First-principles data

| Compound | Symmetry | System | Method | Remark | Result |
|---|---|---|---|---|---|
| Y3MoO6 | R-3 | - | rev-vdW-DF2+U | - | maximum local spin moment 2.576 μB |
| KO2Cl | Cmcm | Te(Cl) defect, 1 in 8 | DFT-PBEsol | doubtful: the result may have an error that comes from the set-up or the analysis | maximum local spin moment 0.146 μB |
| NiMoO4 | Cmcm | (1 1 0) surface plane, 9.4 Å film | DFT-r2SCAN | - | maximum local spin moment 1.712 μB |
| La2FeAlO6 | I4/m | (100) surface, 5.4 Å film | SOGGA | not the ground state | maximum local spin moment 3.838 μB |
| SrNi2F6 | P-31m | (11-20) surface, 5.2 Å film | DFT-PBEsol | - | maximum local spin moment 1.616 μB |
| CsNpCuS3 | Cmcm | - | DFT-HSE06 | - | maximum local spin moment 2.896 μB |
| CuNiO2 | C2/m | (100) surface, 12.1 Å film | DFT-HSE06 | doubtful | maximum local spin moment 1.661 μB |
| rock-salt CaO | Fm-3m | Ir substituting for Ca, 1 in 16 | DFT-r2SCAN | doubtful: differences from other cells or methods may come from unequal k-meshes, smearings or other settings | maximum local spin moment 0.664 μB |
| CoSb2O3Br2 | P-1 | free-standing 2D crystal, 2 layers | vdW-DF2 | not the ground state | maximum local spin moment 2.497 μB |
| elpasolite K2NaCrF6 | - | - | DFT-PBEsol | - | maximum local spin moment 2.487 μB |
| TlSe-type In0.5Ga0.5Te | - | Ni(In) defect, 1 in 8 | DFT-r2SCAN | doubtful | maximum local spin moment 1.067 μB |
| SrCaMnO4 | I4mm | - | r2SCAN+rVV10 | - | maximum local spin moment 2.511 μB |
| U3O8 | P-31m | - | vdW-DF-cx+U+SOC | - | maximum local spin moment 0.585 μB; max. abs. orbital moment on a single atom 1.443 μB |
| K3CrO8 | I-42m | - | LDA+U | - | maximum local spin moment 1.239 μB |
| Cs2PuO2Cl4 | C2/m | (001) surface, 17.7 Å film | vdW-DF2 | - | maximum local spin moment 2.181 μB |
| W2MoVO8 | Cmmm | (0 1 0) surface plane, 3.4 Å film | DFT-HSE06 | - | maximum local spin moment 2.049 μB |
| Mn2GeSe4 | I-42m | (101) surface, 10.1 Å film | DFT-PBEsol | not the ground state | maximum local spin moment 4.071 μB |
| BaOsTeO6 | P312 | - | DFT-r2SCAN | - | maximum local spin moment 1.557 μB |
| MgFePO5 | P1 | - | DFT-PBEsol | doubtful: it relaxed to a cell whose proportions differ from the given one's by over 8% | maximum local spin moment 3.484 μB |
| NpSeO5 | P21/m | sheet, 2 layers | TM | - | maximum local spin moment 1.103 μB |
| SiO2 | P1 | Nb(Si) defect (site 2 of 4), 5% Nb | DFT-HSE06 | doubtful: differences from other cells or methods may come from unequal k-meshes, smearings or other settings | maximum local spin moment 0.469 μB |
| Ca2CuFeO3S | - | (100)-oriented film, about 8 Å thick, with Al for the outermost Fe | DFT-r2SCAN | - | maximum local spin moment 3.864 μB |
| Ba2CaFeO6 | Fm-3m | (110) surface, 5.8 Å film | DFT-PBEsol | - | maximum local spin moment 1.515 μB |
| FeIn2S4 | I-42m | (101) surface, 14.8 Å film | TASK | - | maximum local spin moment 3.479 μB |
| Cs4RuO4 | C2/m | - | BEEF-vdW | - | maximum local spin moment 1.277 μB |
| CuMn2Se4 | I41/amd | - | DFT-HSE06 | - | maximum local spin moment 4.113 μB |
| NaSr3Be3B3O9F4 | R3m | neutral B vacancy, 46-atom cell | r2SCAN+D4 | - | maximum local spin moment 0.849 μB |
| TbOCl | P4/nmm | (100) surface, 3.9 Å film | N12-SX | - | maximum local spin moment 5.885 μB |
| CrGaSe3 | P21/m | free-standing 2D crystal, 1 layer | DFT (LDA) | - | maximum local spin moment 3.152 μB |
| BaMo2F8 | Immm | (0 1 0) surface plane, 4.2 Å film | WC | not the ground state | maximum local spin moment 2.422 μB |
| cotunnite HfO2 | Pnma | Re substituting for Hf, 1 in 8 | DFT-r2SCAN | doubtful: differences from other cells or methods may come from unequal k-meshes, smearings or other settings | maximum local spin moment 1.656 μB |
| MnSb4Se7 | C2/m | - | BEEF-vdW | not the ground state | maximum local spin moment 4.311 μB |